Calculated properties

Within r2SCAN ΔSCF on r2SCAN+rVV10 geometries, an N atom (bonded to 2 C and Si, and to Hf of the surface; one of 2 alike) of intact adsorbed SiH(NMe2)3 on fluorinated monoclinic HfO2(-111) surface (18.3 F/nm²) (coverage 0.76 × 10¹⁴ cm⁻²) (remark: not checked against measurements; the surface is metastable, as it has a lower form; a bond of the surface opens) is found to have a core-level N 1s binding-energy shift (relative to N bonded to 2 C and Si in gaseous SiH(NMe2)3) of 2.84 eV, an initial-state part of the N 1s shift (relative to N bonded to 2 C and Si in gaseous SiH(NMe2)3) of 4.00 eV and a final-state (screening) part of the N 1s shift (relative to N bonded to 2 C and Si in gaseous SiH(NMe2)3) of -1.16 eV.
Within PBEsol ΔSCF on r2SCAN+rVV10 geometries, a surface O atom (bonded to Si, and to V of the adsorbate; 0.4 Å below the adsorbate-free surface's top heavy atom) beside the adsorbed product of the step O-H* + VCl4 → O-VCl3* + HCl on α-cristobalite SiO2(101) with 4.9 single silanols per nm² (coverage 0.61 per nm²) (remark: its lab check passed, but had no case like this; the product may have lower forms) is found to have a core-level O 1s binding energy (from the vacuum level of the adsorbate-free surface, calibrated to one measured line) of 537.55 eV and a core-level O 1s binding-energy shift (relative to the substrate's own line) of -0.39 eV.